DFT results

cesium sodium molybdenum bromide (Cs₂NaMoBr₆) (Fm3̄m)
functional: an independent-particle absorption spectrum (r2SCAN+U+rVV10)
maximum theoretical power conversion efficiency (PCE) of a solar absorber layer 30 nm thick: 0.1 %

ruthenium silicide (RuSi₂) (Cmce), (110)-oriented surface
functional: PBEsol
surface energy per unit area: 1.69 J m-2

AgInGeSe₄ (I4̄)
functional: HSE06
electron complexity factor (HSE06): 0.9
me* (HSE06, lightest direction): 0.17 m₀
HSE06 electron effective mass along the heaviest direction: 0.19 m₀
minimum same-k energy spacing from the lowest conduction band to the next near the conduction band minimum in HSE06: 1.5 eV
assured n-type complexity factor calculated with the HSE06 hybrid functional: 0.9
assured electron DOS mass mde calculated with the HSE06 hybrid functional: 0.17 m₀

hafnium nickel antimonide (Hf₃Ni₃Sb₄) (I4̄3d), (321)-oriented surface, treated as non-magnetic
functional: r2SCAN
remark: perhaps lowered by a distortion
surface energy per unit area: 1.39 J m-2

AgAlO2 (P63/mmc)
functional: r2SCAN0
total magnetic moment per atom: 0.00 μ_B/atom

Cs2Rb4O (I4/mmm)
functional: r2SCAN
ΔEf: -0.45 eV/atom

KCaBO3 (C2/c)
functional: r2SCAN0
high-frequency dielectric constant: 2.58
lowest zone-center optical phonon frequency: 84 1/cm
maximum phonon frequency ω_max at Γ (with NAC): 1376 1/cm

calcium magnesium sulfide (CaMgS₂) (R3̄m)
functional: HSE06
total magnetic moment per atom: 0.00 μ_B/atom

spinel zinc thioindate, temperature: 900, bands: hse06, carriers: holes, doping: 19
functional: phonons at Γ and the response to a field (r2SCAN)
zero-frequency dielectric constant ε(0) given to AMSET: 12.9
effective energy of the polar optical phonons: 39 meV

LiGeSbTe₃ (P3m1)
functional: r2SCAN
total magnetic moment per atom: 0.00 μ_B/atom

intermetallic Cu₃In₂ (P3̄m1)
functional: r2SCAN, from the Fermi surface
average Drude plasma frequency: 6.87 eV

In3AsSe3 (Cm)
functional: Boltzmann equation in r2SCAN+rVV10
fractional contribution of intermode tunnelling to κph at T = 300 K from the phonon Boltzmann equation in r2SCAN: 2.99 %
highest-to-lowest directional ratio of lattice thermal conductivity κl at 300 K obtained by solving the BTE with r2SCAN force constants: 2.35
smallest principal value of the lattice thermal conductivity tensor at 300 K from the Boltzmann transport equation with r²SCAN: 1.47 W/(m·K)
mean relative phonon linewidth at 300 K (BTE, r2SCAN): 1.90 %
directionally averaged lattice thermal conductivity κL at 300 K from the r2SCAN phonon BTE: 2.32 W/(m·K)

Hg4SeS3 (Pmn21)
functional: r2SCAN+rVV10
total magnetic moment per atom: 0.00 μ_B/atom

Hg3BeS4 (I-42m)
functional: r2SCAN
total magnetic moment per atom: 0.00 μ_B/atom

silver zinc aluminum selenide (AgZn₂AlSe₄) (I4̄)
functional: r2SCAN+rVV10
total magnetic moment per atom: 0.00 μ_B/atom

samarium iridium antimonide (SmIrSb) (Pnma)
functional: r2SCAN
mean atomic volume: 22.0 Å3/atom

ordered CsTe₀.₅Se₁.₅ (P2₁/c)
functional: r2SCAN+rVV10
ΔEf: -0.86 eV/atom

calcium bismuth oxide (Ca₂Bi₁₀O₁₇) (P1)
functional: r2SCAN
electronic dielectric permittivity εel (r2SCAN meta-GGA): 5.40

lithium zinc fluoride (Li₂ZnF₄) (C2/m)
functional: HSE06
largest eigenvalue of the κl tensor at 300 K (HSE06 + BTE): 6.31 W/(m·K)
HSE06 gain in phonon thermal conductivity at 300 K on removing isotope scattering: 0.67 %

Ag₂HgGeTe₃S (P1)
functional: r2SCANh
ΔEf: -0.19 eV/atom

MgHg3Se4 (P-43m)
functional: r2SCAN
bulk modulus: 50 GPa

zinc chromium oxide (Zn₃CrO₆) (P1̄)
functional: r2SCAN+rVV10
bulk modulus: 98 GPa

chalcopyrite cadmium silicon diphosphide
functional: a thermal average over PBEsol's bands (fitted to HSE06's, with spin-orbit coupling)
conductivity effective mass of electrons: 0.35 m₀

RbCO₂N₃ (011) (Pm)
functional: r2SCAN
surface energy per unit area: 0.07 J m-2